First-principles data

calcium yttrium plutonium oxide (CaYPuO₆) (space group #163) by r2SCAN shifted to the HSE06 gap → refractive index at 589 nm (E ⊥ c) 2.29, index of refraction for c-polarized light (589 nm) 2.09
strontium copper niobium oxide (Sr₃CuNb₂O₉) (space group #12) by r2SCAN+U → Nb–O nearest-neighbor distance 1.89 angstrom, Cu–O nearest-neighbor distance 1.96 angstrom, Sr–O nearest-neighbor distance 2.59 angstrom
lead iron oxide (PbFeO₄) (space group #13) by r2SCAN+U → 6s-projected electron count per Pb site in the occupied bands 0.9, Pb 6s-band center vs. VBM (occupied states) -7.30 eV, 6p-projected electron count per Pb site in the occupied bands 0.8, Pb 6p-band center vs. VBM (occupied states) -3.84 eV, 3d-projected electron count per Fe site in the occupied bands 5.6, Fe 3d-band center vs. VBM (occupied states) -5.55 eV
ytterbium cobalt phosphide (YbCo₃P₂) (space group #59) by r²SCAN → mean Bader atomic volume of ytterbium 13.3 Å^3, mean Bader atomic volume of cobalt 11.1 Å^3, mean Bader atomic volume of phosphorus 14.9 Å^3
Ca₂Ag intermetallic (space group #12) by r²SCAN → first-neighbor distance r(Ag–Ag) 2.86 angstrom, Ca–Ag nearest-neighbor distance 3.08 angstrom
Nd3Si2O8Cl (space group C2/c) by r²SCAN → modulus of rigidity (G) 52.8 GPa, modulus of elasticity in tension 138 GPa, Poisson's ratio ν 0.31, density 5.49 g cm⁻³, bulk modulus (K) 115 GPa, universal anisotropy index A^U 0.24
lanthanum actinium copper sulfide (LaAc₂CuS₅) (space group #36) by r²SCAN → Cu–S nearest-neighbor distance 2.31 angstrom, La–S nearest-neighbor distance 2.80 angstrom, Ac–S nearest-neighbor distance 3.03 angstrom
BaSrRhZn intermetallic (space group #160) by r2SCAN+rVV10 → modulus of rigidity (G) 8.3 GPa, modulus of elasticity in tension 22.4 GPa, Poisson's ratio ν 0.35, density 4.82 g cm⁻³, bulk modulus (K) 21.5 GPa, universal anisotropy index A^U 3.3